Calculated properties

α-cristobalite SiO2(101) with 4.9 single silanols per nm², band of the antisymmetric N-C stretch of CH2 bonded to C and N (mixed with the rock of CH3 bonded to C; 3 modes per cell) at the reacting site after the step O-H* + Hf(NEt2)4 → O-Hf(NEt2)3* + HNEt2, 1.6 nm² cell by r²SCAN+rVV10 (remark: such values missed their lab check in r2SCAN+rVV10; the product may have lower forms) => harmonic wavenumber (intensity-weighted mean) 1149 cm-1